Computed values

At the r2SCAN on HSE06 geometries level, a complex of a chlorine dopant on an oxygen site and an yttrium dopant on an aluminum site in corundum (alumina) (charge 0, spin 1/2, about C1 symmetry, nucleus: Cl with 3 Al at 2.12 to 2.24 Å and 1 Y at 2.44 Å, part of the defect, 2.44 Å from the atom with the most spin) (remark: this charge is never the stable one; the isotropic part lacks core polarization; in a test radical the isotropic part was over 25% off the all-electron value) shows an isotropic ³⁵Cl hyperfine coupling a of 22.0 MHz and an axial ³⁵Cl hyperfine coupling b (A∥ = a + 2b) of -1.43 MHz.
At the DFT-HSE06 level, Cl on C's site next to Ga on Si's site in 4H-SiC [P63mc] (4H polytype, charge -1, spin 1/2, on the hexagonal site of C and the hexagonal site of Si, about C1 symmetry, nucleus: Cl with 2 Si at 2.15 to 2.45 Å and 1 Ga at 2.32 Å, part of the defect, 2.45 Å from the atom with the most spin) (remark: the isotropic part lacks core polarization; in a test radical the isotropic part was over 25% off the all-electron value) shows an isotropic ³⁵Cl hyperfine coupling a of 18.2 MHz and an axial ³⁵Cl hyperfine coupling b (A∥ = a + 2b) of 2.69 MHz.
At the DD-PBE0 on HSE06 geometries level, a complex of a calcium dopant on a gallium site and a chlorine dopant on an oxygen site in beta-gallium oxide (charge +2, spin 1, on the Ga site with 4 O at a mean 1.84 Å and the O site with 3 Ga at a mean 1.91 Å, about C1 symmetry, nucleus: Cl with 2 Ga at 2.36 Å and 1 Ca at 2.60 Å, part of the defect, 3.13 Å from the atom with the most spin) (remark: the isotropic part lacks core polarization) shows an isotropic ³⁵Cl hyperfine coupling a of 0.17 MHz and an axial ³⁵Cl hyperfine coupling b (A∥ = a + 2b) of 0.74 MHz.
At the DFT-HSE06 level, a complex of a chlorine dopant on an oxygen site and a gallium dopant on a zirconium site in baddeleyite (zirconia) (charge -1, spin 1/2, on the O site with 3 Zr at a mean 2.09 Å, about C1 symmetry, nucleus: Cl with 1 Ga at 2.34 Å and 2 Zr at 2.51 to 2.54 Å, part of the defect, 2.51 Å from the atom with the most spin) (remark: this charge is never the stable one; the isotropic part lacks core polarization; in a test radical the isotropic part was over 25% off the all-electron value) shows an isotropic ³⁵Cl hyperfine coupling a of -1.17 MHz and an axial ³⁵Cl hyperfine coupling b (A∥ = a + 2b) of 0.47 MHz.